Simulation summary

compound; symmetry; functional; remark; result
YNiGe2; R-3m; r2SCAN; -; "ρab (phonon-limited, 300 K) 15.34 uOhm cm; c-axis electron-phonon resistivity at 300 K 16.87 uOhm cm; EPC constant λ 0.258; electron mean free path at 300 K 12.02 nm"
S2TeZn3; No. 119; LDA; doubtful: it includes the strain energy of another functional's geometry; heat of formation -0.67 eV atom⁻¹